Simulation summary

According to RPBE on r2SCAN geometries, Mn at an interstitial site (Mn(i)) in Ti3SiC2 in P6_3/mmc, hexagonal has a local magnetic moment on Mn of 1.08 μ_B.
According to r2SCAN, the substitutional-interstitial Mn-C pair (Mn on the Mo site) in Mo in Im-3m, cubic (cell with 108 lattice sites, defect–defect distance 3.52 Å, 2 bridging host atoms, C 6-fold coordinated to Mo) (remark: the functionals find different magnetic states; this functional magnetizes the host in some of these cells, perhaps spuriously) has a local magnetic moment on Mn of 3.53 μ_B and a local magnetic moment on C of 0.01 μ_B.
According to optB86b-vdW on r2SCAN geometries, Mn interstitial migration in W2C in P-31m, trigonal has a Mn magnetic moment at the saddle point of 0.84 μ_B.
At the r2SCAN level, the substitutional-interstitial Mn-H pair (Mn on the Ir site) in Ir in Fm-3m, cubic (cell with 108 lattice sites, defect–defect distance 1.76 Å, 3 bridging host atoms, H 3-fold coordinated to Ir) shows a local magnetic moment on Mn of 3.54 μ_B and a local magnetic moment on H of 0.01 μ_B.
At the RPBE on r2SCAN geometries level, Mn diffusion by exchange with a vacancy in Nb4N3 in I4/mmm, tetragonal (on the Nb sublattice, in a pair with one Nb vacancy) shows a Mn magnetic moment at the saddle point of 2.75 μ_B.
According to r2SCAN, Mn migration by the vacancy mechanism in Ta2AlC in P63/mmc (on Al's site, paired with a vacancy of Al) has a magnetic moment of Mn in the lowest-energy state of 3.80 μ_B, a defect relaxation volume in the ground state of 0.8 Å^3, a minimum Mn-Ta distance in the ground state of 2.86 Å and a minimum Mn-Al distance in the ground state of 3.01 Å.
According to optB86b-vdW on r2SCAN geometries, Mn interstitial migration in Ti2AlN in P6_3/mmc, hexagonal has a magnetic moment of Mn in the lowest-energy state of 1.44 μ_B.
According to PBEsol, the Mn impurity on the (0001) surface of Ru in P6_3/mmc, hexagonal (terrace adsorption of atomic Mn at the hcp hollow, line density 1/(8.1 Å) parallel to the close-packed B ledge (triangular riser), unreconstructed (01-19) vicinal face, terraces of mean width 10.5 Å bounded alternately by A and B ledges) has a local magnetic moment on Mn of 3.7 μ_B.